DFT results

PtZn2Al (P63/mmc)
functional: r²SCAN
lattice constant a: 4.217 Å
length of lattice vector c: 8.021 Å
density: 9.484 g/cm3
nearest-neighbor distance averaged over all atoms: 2.525 Å

InGaZnO4 (R3m), +2% biaxial strain in the (0001) plane
functional: r²SCAN
strain energy E_s: 7.660 meV per atom
average in-plane stress (tensile positive): 5.216 GPa

KRbRuSe₂Cl₄ (I-4m2)
functional: r²SCAN
hole effective mass (harmonic mean over directions): 0.629 m₀

zircon-type HfSiO₄
functional: r²SCAN
single-crystal elastic constant C44: 119.5 GPa
VRH Poisson's ratio: 0.292
aggregate compressional wave velocity V_P: 7.560 km/s
transverse sound velocity v_t of the polycrystalline aggregate: 4.099 km/s
elastic-constant Debye temperature T_D: 618.2 K